Computed values

A Zn atom (bonded to 4 O; 2.87 Å from the defect) at an O vacancy holding one H (charge -1; as H on metal; the missing O was bonded to 1 In and 3 Zn; nearest metals Zn at 1.5 Å, Zn at 1.7 Å, Zn at 1.8 Å, Zn at 2.6 Å and Zn at 2.9 Å) in amorphous In-Zn oxide (In:Zn = 1:3) was studied in r²SCAN (remark: not checked against measurements; a learned potential made the glass; metals trap two of the electrons, and in HSE06 such forms are almost never as stable as charge +1; without the cell's charged background, about 0.2 eV higher per unit of positive charge; with the core hole its sign may differ), where its Zn 1s binding energy shift without final-state effects, relative to the Zn average in the defect-free film equals -0.27 eV and its ΔE$_B$(Zn 1s, initial state) with respect to the same site in the defect-free cell equals -0.02 eV.